{"formula": "the reaction chain-C6* → 2 CCC* on Al/Sc-terminated Al3Sc(111)", "case": "chain-C6: a chain of bare carbon atoms", "xc": "harmonic transition-state theory on rev-vdW-DF2", "remark": "this method missed its lab check on barriers", "log₁₀ of the forward rate constant k_f (s⁻¹) at 200 °C": -1.6, "log₁₀ of the forward rate constant k_f (s⁻¹) at 300 °C": 1.0, "log₁₀ of the forward rate constant k_f (s⁻¹) at 400 °C": 2.8, "log10 of the reverse rate constant in s⁻¹ at 300 °C, per site at unit coverages": -0.1}
{"formula": "scission of surface-bound CHCHO into surface-bound HCO and CH on Rh(211)", "xc": "harmonic transition-state theory on RPBE//rev-vdW-DF2", "log₁₀ of the forward rate constant k_f (s⁻¹) at 200 °C": 2.3, "log₁₀ of the forward rate constant k_f (s⁻¹) at 300 °C": 4.1, "log₁₀ of the forward rate constant k_f (s⁻¹) at 400 °C": 5.4, "log10 of the reverse rate constant in s⁻¹ at 300 °C, per site at unit coverages": 3.5}
{"formula": "the reaction HCHO* → CH2* + O* on Ni/Si-terminated NiSi(111)", "xc": "harmonic transition-state theory on RPBE//rev-vdW-DF2", "log₁₀ of the forward rate constant k_f (s⁻¹) at 200 °C": 4.5, "log₁₀ of the forward rate constant k_f (s⁻¹) at 300 °C": 6.0, "log₁₀ of the forward rate constant k_f (s⁻¹) at 400 °C": 7.1, "log10 of the reverse rate constant in s⁻¹ at 300 °C, per site at unit coverages": -2.3, "log₁₀ of the surface reaction probability per collision from the gas phase at 300 °C": 0.0}
{"formula": "the reaction WOI* → WO* + I* on Si-terminated tetragonal WSi2(112)", "xc": "harmonic transition-state theory on RPBE//rev-vdW-DF2", "remark": "the surface itself rearranges", "log₁₀ of the forward rate constant k_f (s⁻¹) at 200 °C": 6.3, "log₁₀ of the forward rate constant k_f (s⁻¹) at 300 °C": 7.3, "log₁₀ of the forward rate constant k_f (s⁻¹) at 400 °C": 8.1, "log10 of the reverse rate constant in s⁻¹ at 300 °C, per site at unit coverages": 5.8}
{"formula": "reaction star-C4* → CCC* + C* on Ni-terminated δ-Ni2Si(100) (axes b < a < c)", "case": "star-C4: three bare carbon atoms around a fourth", "xc": "harmonic transition-state theory on r2SCAN+rVV10//rev-vdW-DF2", "remark": "the same calculation in rev-vdW-DF2 missed its lab check on barriers; the surface itself rearranges", "log₁₀ of the forward rate constant k_f (s⁻¹) at 200 °C": 5.9, "log₁₀ of the forward rate constant k_f (s⁻¹) at 300 °C": 7.3, "log₁₀ of the forward rate constant k_f (s⁻¹) at 400 °C": 8.2}
{"formula": "the reaction Mo(HCl)NCl4* → MoNCl4* + HCl* on Mo/N-terminated β-Mo2N(001)", "xc": "harmonic transition-state theory on RPBE//rev-vdW-DF2", "remark": "only an estimate, as no saddle converged", "log₁₀ of the forward rate constant k_f (s⁻¹) at 200 °C": 13.0, "log₁₀ of the forward rate constant k_f (s⁻¹) at 300 °C": 13.1, "log₁₀ of the forward rate constant k_f (s⁻¹) at 400 °C": 13.1, "log10 of the reverse rate constant in s⁻¹ at 300 °C, per site at unit coverages": 5.0}
{"formula": "cleavage of hydrogen from surface-bound CH₃CH₂CH₂C, with CH₃CH₂CHC and H both staying adsorbed, on C54-TiSi₂(111) terminated by silicon", "xc": "harmonic transition-state theory on RPBE//rev-vdW-DF2", "log₁₀ of the forward rate constant k_f (s⁻¹) at 200 °C": 5.1, "log₁₀ of the forward rate constant k_f (s⁻¹) at 300 °C": 6.4, "log₁₀ of the forward rate constant k_f (s⁻¹) at 400 °C": 7.4, "log10 of the reverse rate constant in s⁻¹ at 300 °C, per site at unit coverages": 8.2}
{"formula": "conversion of adsorbed CHCHC(CC)CHCHCC and adsorbed oxygen into adsorbed CCHC(CC)CHCHCC and adsorbed OH on Ru(0001)", "xc": "harmonic transition-state theory on rev-vdW-DF2", "remark": "this method missed its lab check on barriers", "log₁₀(k_1/s⁻¹), forward step, per site with θ = 1 for each adsorbed reactant, T = 200 °C": -0.5, "log₁₀(k_1/s⁻¹), forward step, per site with θ = 1 for each adsorbed reactant, T = 300 °C": 2.0, "log₁₀(k_1/s⁻¹), forward step, per site with θ = 1 for each adsorbed reactant, T = 400 °C": 3.7, "log10 of the reverse rate constant in s⁻¹ at 300 °C, per site at unit coverages": 5.4}
{"formula": "decomposition of surface-bound H₂O to surface-bound OH and H on Mo(110) with 15.2 coadsorbed O atoms per nm²", "case": "1.12 nm² cell", "xc": "harmonic transition-state theory on r2SCAN+rVV10//rev-vdW-DF2", "remark": "the same calculation in rev-vdW-DF2 missed its lab check on clean surfaces' barriers; the surface itself rearranges; the barrier may be too high, as the path starts above the reactants' lowest state; the layer rearranges into a higher form than its reference, and a lower one may exist", "log₁₀ of the forward rate constant k_f (s⁻¹) at 200 °C": -33.0, "log₁₀ of the forward rate constant k_f (s⁻¹) at 300 °C": -25.1, "log₁₀ of the forward rate constant k_f (s⁻¹) at 400 °C": -19.6, "log10 of the reverse rate constant in s⁻¹ at 300 °C, per site at unit coverages": -16.3}
{"formula": "Si₃H₈(a) + F(a) → SiH₃SiH₂SiH₂(a) + HF(a) step at the silicon-terminated (011) plane of PtSi (indexed with b < a < c)", "xc": "harmonic transition-state theory on optB88-vdW//rev-vdW-DF2", "remark": "the same calculation in rev-vdW-DF2 missed its lab check on barriers; only an estimate, as no saddle converged", "log₁₀(k_1/s⁻¹), forward step, per site with θ = 1 for each adsorbed reactant, T = 200 °C": -7.4, "log₁₀(k_1/s⁻¹), forward step, per site with θ = 1 for each adsorbed reactant, T = 300 °C": -4.0, "log₁₀(k_1/s⁻¹), forward step, per site with θ = 1 for each adsorbed reactant, T = 400 °C": -1.5, "log10 of the reverse rate constant in s⁻¹ at 300 °C, per site at unit coverages": 3.6}
{"formula": "elementary step SiHCl* → SiCl* + H* on the Si-terminated (210) surface of HfSi (cell with b < c < a)", "xc": "harmonic transition-state theory on r2SCAN+rVV10//rev-vdW-DF2", "remark": "the same calculation in rev-vdW-DF2 missed its lab check on barriers", "log₁₀ of the forward rate constant k_f (s⁻¹) at 200 °C": 7.6, "log₁₀ of the forward rate constant k_f (s⁻¹) at 300 °C": 8.6, "log₁₀ of the forward rate constant k_f (s⁻¹) at 400 °C": 9.3, "log10 of the reverse rate constant in s⁻¹ at 300 °C, per site at unit coverages": 11.0}
{"formula": "the reaction MoBr2* → MoBr* + Br* on Si-terminated tetragonal MoSi2(112)", "xc": "harmonic transition-state theory on r2SCAN+rVV10//rev-vdW-DF2", "remark": "the same calculation in rev-vdW-DF2 missed its lab check on barriers", "log₁₀ of the forward rate constant k_f (s⁻¹) at 200 °C": 5.8, "log₁₀ of the forward rate constant k_f (s⁻¹) at 300 °C": 7.0, "log₁₀ of the forward rate constant k_f (s⁻¹) at 400 °C": 7.8, "log10 of the reverse rate constant in s⁻¹ at 300 °C, per site at unit coverages": 6.9}
{"formula": "reaction Sc(CH3NC(CH3)NCH2)(Me-amd)2* → Sc(Me-amd)2* + CH3NC(CH3)NCH2* on Sc/Si-terminated ScSi(010) (axes c < a < b)", "case": "Me-amd: N,N'-dimethylacetamidinate", "xc": "harmonic transition-state theory on RPBE//rev-vdW-DF2", "remark": "the program warned about an electronic state", "log₁₀ of the forward rate constant k_f (s⁻¹) at 200 °C": 3.2, "log₁₀ of the forward rate constant k_f (s⁻¹) at 300 °C": 4.6, "log₁₀ of the forward rate constant k_f (s⁻¹) at 400 °C": 5.7, "log10 of the reverse rate constant in s⁻¹ at 300 °C, per site at unit coverages": -0.3}
{"formula": "the reaction PF3* → PF2* + F* on Al/Ir-terminated IrAl(110)", "xc": "harmonic transition-state theory on rev-vdW-DF2", "remark": "this method missed its lab check on barriers; no saddle, as the path falls straight to the products", "log₁₀ of the forward rate constant k_f (s⁻¹) at 200 °C": 10.6, "log₁₀ of the forward rate constant k_f (s⁻¹) at 300 °C": 10.9, "log₁₀ of the forward rate constant k_f (s⁻¹) at 400 °C": 11.2, "log10 of the reverse rate constant in s⁻¹ at 300 °C, per site at unit coverages": 9.3, "log₁₀ of the surface reaction probability per collision from the gas phase at 300 °C": 0.0}
{"formula": "the reaction Ni(iPr-amd)* → Ni(CH3CH(CH3)NC(CH3)NC(CH3)CH3)* + H* on Al/Ni-terminated NiAl(110)", "case": "iPr-amd: N,N'-diisopropylacetamidinate", "xc": "harmonic transition-state theory on r2SCAN+rVV10//rev-vdW-DF2", "remark": "the same calculation in rev-vdW-DF2 missed its lab check on barriers", "log₁₀ of the forward rate constant k_f (s⁻¹) at 200 °C": 1.4, "log₁₀ of the forward rate constant k_f (s⁻¹) at 300 °C": 3.5, "log₁₀ of the forward rate constant k_f (s⁻¹) at 400 °C": 5.0, "log10 of the reverse rate constant in s⁻¹ at 300 °C, per site at unit coverages": 5.7}
{"formula": "elementary step SiHCl₃* + * → SiHCl₂* + Cl* on NbSi₂(101̄2) with Si termination", "xc": "harmonic transition-state theory on RPBE//rev-vdW-DF2", "remark": "the path may rise further; only an estimate, as no saddle converged; the reactant is unbound in this method, so this means little", "log₁₀ of the forward rate constant k_f (s⁻¹) at 200 °C": 9.3, "log₁₀ of the forward rate constant k_f (s⁻¹) at 300 °C": 9.7, "log₁₀ of the forward rate constant k_f (s⁻¹) at 400 °C": 10.1}
{"formula": "reaction Al(CH3CH(CH3)O)(N(CH3)2)* → Al(CH3CH(CH3)O)* + N(CH3)2* on Al-terminated γ-TiAl(110)", "xc": "harmonic transition-state theory on rev-vdW-DF2", "remark": "this method missed its lab check on barriers", "log₁₀ of the forward rate constant k_f (s⁻¹) at 200 °C": 2.8, "log₁₀ of the forward rate constant k_f (s⁻¹) at 300 °C": 4.8, "log₁₀ of the forward rate constant k_f (s⁻¹) at 400 °C": 6.2, "log10 of the reverse rate constant in s⁻¹ at 300 °C, per site at unit coverages": 8.9}
{"formula": "MoCl₅(a) + H(a) → MoCl₄(a) + HCl(a) on Mo₅Si₃(110) (Si-terminated)", "xc": "harmonic transition-state theory on optB88-vdW//rev-vdW-DF2", "remark": "the same calculation in rev-vdW-DF2 missed its lab check on barriers; only an estimate, as no saddle converged; further bonds break past the saddle", "log₁₀(k_1/s⁻¹), forward step, per site with θ = 1 for each adsorbed reactant, T = 200 °C": -8.7, "log₁₀(k_1/s⁻¹), forward step, per site with θ = 1 for each adsorbed reactant, T = 300 °C": -4.5, "log₁₀(k_1/s⁻¹), forward step, per site with θ = 1 for each adsorbed reactant, T = 400 °C": -1.6}
{"formula": "bond scission of adsorbed CO₂ that gives CO* and O* on nickel (111)", "xc": "harmonic transition-state theory on optB88-vdW//rev-vdW-DF2", "remark": "the same calculation in rev-vdW-DF2 missed its lab check on barriers", "log₁₀ of the forward rate constant k_f (s⁻¹) at 200 °C": 5.8, "log₁₀ of the forward rate constant k_f (s⁻¹) at 300 °C": 6.7, "log₁₀ of the forward rate constant k_f (s⁻¹) at 400 °C": 7.3, "log10 of the reverse rate constant in s⁻¹ at 300 °C, per site at unit coverages": -0.8, "log₁₀ of the surface reaction probability per collision from the gas phase at 300 °C": -5.5}
{"formula": "the reaction COH* → OH* + C* on Ru/Si-terminated CsCl-type RuSi(110)", "xc": "harmonic transition-state theory on optB88-vdW//rev-vdW-DF2", "remark": "the same calculation in rev-vdW-DF2 missed its lab check on barriers; the surface itself rearranges", "log₁₀ of the forward rate constant k_f (s⁻¹) at 200 °C": 3.4, "log₁₀ of the forward rate constant k_f (s⁻¹) at 300 °C": 5.1, "log₁₀ of the forward rate constant k_f (s⁻¹) at 400 °C": 6.2}
{"formula": "step in which adsorbed AlH(CH₃)₂F and adsorbed TaF₄ react to give adsorbed Ta(CH₃)F₄ and adsorbed AlH(CH₃)F on Al-terminated Al₃Ta(110)", "xc": "harmonic transition-state theory on RPBE//rev-vdW-DF2", "log₁₀(k_1/s⁻¹), forward step, per site with θ = 1 for each adsorbed reactant, T = 200 °C": -10.5, "log₁₀(k_1/s⁻¹), forward step, per site with θ = 1 for each adsorbed reactant, T = 300 °C": -6.9, "log₁₀(k_1/s⁻¹), forward step, per site with θ = 1 for each adsorbed reactant, T = 400 °C": -4.3, "log10 of the reverse rate constant in s⁻¹ at 300 °C, per site at unit coverages": -2.5}
{"formula": "scission of surface-bound Ir(PF₃)₃ into surface-bound Ir(PF₃)₂ and PF₃ on Ir(111)", "xc": "harmonic transition-state theory on RPBE//rev-vdW-DF2", "remark": "no saddle, as the path falls straight to the products", "log₁₀ of the forward rate constant k_f (s⁻¹) at 200 °C": 10.2, "log₁₀ of the forward rate constant k_f (s⁻¹) at 300 °C": 10.6, "log₁₀ of the forward rate constant k_f (s⁻¹) at 400 °C": 10.8, "log10 of the reverse rate constant in s⁻¹ at 300 °C, per site at unit coverages": 7.1}
{"formula": "elementary step SiH₄* + * → SiH₃* + H* on Mo₃Si(110) with Si termination", "xc": "harmonic transition-state theory on optB88-vdW//rev-vdW-DF2", "remark": "the same calculation in rev-vdW-DF2 missed its lab check on barriers", "log₁₀ of the forward rate constant k_f (s⁻¹) at 200 °C": 10.9, "log₁₀ of the forward rate constant k_f (s⁻¹) at 300 °C": 11.4, "log₁₀ of the forward rate constant k_f (s⁻¹) at 400 °C": 11.7, "log10 of the reverse rate constant in s⁻¹ at 300 °C, per site at unit coverages": 13.1, "log₁₀ of the surface reaction probability per collision from the gas phase at 300 °C": 0.0}
{"formula": "the reaction SiClF* → SiCl* + F* on Co/Si-terminated CoSi(100)", "xc": "harmonic transition-state theory on r2SCAN+rVV10//rev-vdW-DF2", "remark": "the same calculation in rev-vdW-DF2 missed its lab check on barriers; the slab's lower magnetic state isn't used", "log₁₀ of the forward rate constant k_f (s⁻¹) at 200 °C": 5.4, "log₁₀ of the forward rate constant k_f (s⁻¹) at 300 °C": 6.7, "log₁₀ of the forward rate constant k_f (s⁻¹) at 400 °C": 7.6, "log10 of the reverse rate constant in s⁻¹ at 300 °C, per site at unit coverages": 9.2}